formula, system, method, remark, binding energy against the free atom (positive if bound) [eV]
single Pt atom adsorbed on the H-passivated Si(100)-2×1 surface with one H per dimer atom, including any reaction with the surface, PBEsol, "the same calculation in r2SCAN+rVV10 missed its lab check; it reacts with the surface, and a lower structure may well be missing; the program warned about an electronic state", 5.21